First-principles data

At the r²SCAN on r²SCAN+rVV10 geometries level, the adsorbed product of the step H2 → H* + H* (H2 dissociates at a bond to H) on (0001) face of ruthenium with 25% of its hcp hollows filled by oxygen in a 2×2 superstructure (θ = 0.99 nm⁻²) (remark: the product may have lower forms) shows a work function with the adsorbate of 5.26 eV.
At the ωB97M-V//ωB97X-D3(BJ) level, gas-phase fragmentation of the RhCl2(NH2)⁻ anion to Cl⁻ and neutral RhCl(NH2) (remark: not checked against measurements; unsure, as CCSD(T) disagrees; a ground state's spin is unsure) shows a dissociation energy at 0 K of 2.34 eV.
According to r2SCAN, flat, uncovered fcc-Cu(322) surface without adsorbates (1×1 surface unit cell) (remark: not checked against measurements) has a fraction of electrons reflected into another band of 0.00.
According to harmonic transition-state theory on r²SCAN+rVV10//rev-vdW-DF2, the reaction N2H4* → 2 NH2* on Mo(110) precovered with 7.1 NH per nm² (1.12 nm² cell) (remark: the same calculation in rev-vdW-DF2 missed its lab check on clean surfaces' barriers; the layer has a lower arrangement that the search missed; the search may have missed a lower arrangement of the layer) has a log10 of the forward rate constant in s⁻¹ (200 °C) of 10.3, a log10 of the forward rate constant in s⁻¹ (300 °C) of 10.9, a log10 of the forward rate constant in s⁻¹ (400 °C) of 11.3 and a log10 of the backward rate constant in s⁻¹ (300 °C, per site at unit coverages) of -17.1.
According to HSE06, Ru on Ga's site in GaAl7N8 (Cm) (an ordered alloy) (remark: less sure for a partly filled d or f shell; the host's gap may be too narrow) has a transition level above valence band (-1/-2) of 4.21 eV and a transition level below conduction band (-1/-2) of 1.02 eV.
At the r2SCAN level, W-site Co at the energy barrier top for 1/2[11$\bar{1}$] shear on (112) in tungsten (Im$\bar{3}$m) shows a Bader charge of Co (on the site nearest the fault plane) of -0.32 e, a distance from Co to its nearest atom (on the site nearest the fault plane) of 2.58 Å, a Bader charge of Co (far from the fault) of -0.10 e, a distance from Co to its nearest atom (far from the fault) of 2.735 Å and a relaxation volume (far from the fault) of -3.4 Å³.
At the r²SCAN-D4//ωB97X-D3(BJ) level, the gas-phase dissociative electron attachment e⁻ + SnCl(NMe2)2 → Sn(NMe2)2 + Cl⁻ (remark: not checked against measurements) shows a thermochemical threshold energy at 0 K of -1.02 eV.
According to PBEsol, rutile TiO$_2$ with 2 Er_Ti and 1 V_O per 8-f.u. cell (most stable configuration found, fully relaxed cell, orthorhombic Imm2, parent rutile axes with a ≤ b, monodomain, constant strain, T = 0 K) (remark: the same calculation in r2SCAN+rVV10 missed its lab check; undoped rutile TiO2 comes out much too soft) has a permittivity between fields of ±1 MV/cm (along c) of 42.6, a polarization induced by 1 MV/cm (along c) of 3.68 μC/cm² and an energy density stored at 1 MV/cm (along c) of 1.82 J/cm³.
At the DD-PBE0 level, O_i in a-In-Ga-Zn-O (In:Ga:Zn = 4:1:1) (peroxide dumbbell when relaxed at charge 0, O–In bonds of 2.10/2.37 Å at one end and 2.23/2.28 Å at the other, ε$_F$ at CBM, vs. ½O$_2$) (remark: a learned potential made the glass; not checked against measurements, and a related check on crystals missed; a single hole may be bound too weakly; one site in one model; a lower form of another sort isn't counted) shows a formation energy (charge -1) of -0.13 eV.
At the ωB97M-V/SMD//B3LYP-D4 with no outer waters level, the aqueous [Zn(SO$_4$)(OH)(H$_2$O)$_4$]⁻ ion (octahedral, singlet, ligand bound by 1 sulfuryl O; ligand, in any protonation state: sulfate) shows a Wiberg bond order from Zn to the ligand's sulfuryl O of 0.13, a Wiberg bond order from Zn to hydroxide of 0.22, a lowest Wiberg bond order from Zn to water of 0.08 and a highest Wiberg bond order from Zn to water of 0.10.
At the r²SCAN+rVV10 level, MgCp2 adsorbed on bare RuAl(110) (undissociated, 1.00 molecules/nm²) (remark: partly dissociated, with a bond stretched by over 18%; at best metastable, as a reacted form is lower in r2SCAN+rVV10) shows a deformation energy of the surface of 0.51 eV, a deformation energy of the adsorbate of 3.56 eV, an interaction energy of the deformed adsorbate and surface of -5.96 eV and a nonlocal dispersion term of the adsorption energy of -0.83 eV.
According to HSE06, an O vacancy adjacent to an O vacancy in beta-gallium oxide (O sites with 3 Ga ligands, mean bond length 1.91 Å, and 4 Ga ligands, mean bond length 2.01 Å, net spin moment 1 μB when the charge is +3 and 0 μB when it is +2, metastable geometry at charge +2) (remark: one charge is never the lowest (negative U); the pair isn't bound at some charges; such values missed their lab check) has an emission width at 0 K (electron capture at charge +3) of 0.45 eV.